Calculated properties

Within PBEsol on HSE06 geometries, a defect pair of substitutional magnesium on the aluminum site and substitutional magnesium on the aluminum site in alpha-aluminum oxide (charge state 0, S = 1, approximately Ci symmetry) is found to have a total spin population on the Al atoms of -0.01 electrons, a total spin population on the Mg atoms of 0.01 electrons and a total spin population on the O atoms of 2.00 electrons. B on Al's site next to Zr on Al's site in wurtzite AlN (space group P63mc) (charge 0, spin 1/2, about C1 symmetry) was studied in PBEsol on HSE06 geometries, where its total spin population on the Al atoms equals 0.22 electrons, its total spin population on the B atoms equals 0.02 electrons, its total spin population on the N atoms equals 0.26 electrons and its total spin population on the Zr atoms equals 0.49 electrons.